Computed values

| Compound | System | Method | Remark | Energy shift on doping of the lowest component of the split conduction band minimum [eV] | Unfolding weight of the lowest-energy CBM sublevel [%] | Doping-induced shift of the second-lowest level of the split conduction band edge [eV] | Spectral weight of the first excited sublevel of the split conduction band minimum (CBM) [%] |
|---|---|---|---|---|---|---|---|
| Br-doped 2H-MoSe₂ (P63/mmc) with 1.56% of Se sites substituted (5.0×10²⁰ cm⁻³) | layered bulk, neutral dopants in a periodic supercell, undoped r2SCAN+rVV10 lattice parameters, without SOC | r2SCAN on r2SCAN+rVV10 geometries | not checked against measurements | -0.083 | 58 | -0.018 | 33 |
| F-43m 3C-SiC with N impurities filling 6.25% of the C sites (N_N = 3.0×10²¹ cm⁻³) | without spin-orbit coupling, periodic arrangement of neutral dopant atoms, undoped bulk r2SCAN cell dimensions | LAK on r2SCAN geometries | not checked against measurements | -0.401 | 32 | -0.062 | 67 |
| Bi-doped Si₃Ge (P-4m2, 1.5×10²¹ cm⁻³, 12.5% of Ge sites substituted) | ordered alloy, periodically repeated neutral dopants, lattice constants fixed at the undoped r2SCAN values, no SOC | LAK on r2SCAN geometries | not checked against measurements | -0.401 | 80 | 0.260 | 16 |
| Ta-substituted 2H-MoS₂ (P63/mmc, 12.5% of the Mo sublattice, 2.3×10²¹ dopants/cm³) | layered bulk, neutral dopants in a periodic supercell, undoped r2SCAN+rVV10 lattice parameters, without SOC | LAK on r2SCAN+rVV10 geometries | not checked against measurements | 0.076 | 68 | 0.168 | 21 |